When In4As3P at −2% strain is calculated with VASP (mBJ), the log10 of the direct Auger recombination coefficient for holes is -28.10 cm⁶/s and the height of the lowest X or L conduction-band minimum is 0.852 eV.
We ran VASP (mBJ) on +1.5%-strained Ga<sub>3</sub>InAs<sub>4</sub> and found that its log10 of the direct Auger recombination coefficient for holes is -28.38 cm⁶/s and its height of the lowest X or L conduction-band minimum is 0.486 eV.